Calculated properties

Q: What does DFT (r2SCAN) give for the N(O)–Zr(Sc) complex in bixbyite scandium sesquioxide (charge state -2, C1 symmetry)?
A: The interatomic distance d_N–Sc from the defect N, averaged over 3 adjacent Sc atoms is 2.091 angstrom and the total spin moment m_spin is 0 μ_B.